α-cristobalite SiO2(101) with 4.9 single silanols per nm², reaction O-H* + CoCl2(tmeda) → O-CoCl(tmeda)* + HCl (first ligand exchange; tmeda = tetramethylethylenediamine), 1.63 nm² cell by r2SCAN+rVV10 (remark: not checked against measurements) → adsorption energy before reaction, E(adsorbed) − E(separated) -1.26 eV, E_rxn (separated products vs. separated reactants) -0.06 eV, energy of reaction from isolated reactants to isolated products, at the best site identified -0.21 eV, ΔE_rxn from the separated reactants to the adsorbed products, prior to desorption -0.28 eV, ΔE_des of the gaseous product 0.22 eV
β-Si3N4(0001) surface with 6.0 NH2 groups and 6.0 NH groups per nm², etch step (*N)SiF3 + Cl2(g) → *NCl + SiClF3(g) (Cl2 breaking the last Si-N back bond; once the site has reacted with 2 HF; the site also has a dative bond), lateral cell size: 1.50 nm² by rev-vdW-DF2//r2SCAN+rVV10 (remark: not checked against measurements; the reference surface relaxed to a lower form) → E_ads = E(surface + reactant) − E(surface) − E(reactant) -0.37 eV
2×1-reconstructed Ge(001), otherwise H-terminated, reaction GeH3CH3(g) → GeH2CH3* + H* (dissociative adsorption) at the two atoms of one dimer (bare Ge and bare Ge), 2.56 nm² simulation cell by rev-vdW-DF2//r2SCAN+rVV10 (remark: not checked against measurements) → adsorption energy before reaction, E(adsorbed) − E(separated) -0.47 eV, ΔE_rxn from the separated reactants to the product -1.50 eV